Simulation summary

When B2C2Y in P4/mbm (wavelength: 633, thickness: 10) is calculated with r²SCAN, from the optical spectrum, the free-carrier plasma energy is 5.22 eV. When Os2P3Pa3Rh in P3m1 (wavelength: 633, thickness: 10) is calculated with r²SCAN, from the optical spectrum, the free-carrier plasma energy is 2.85 eV.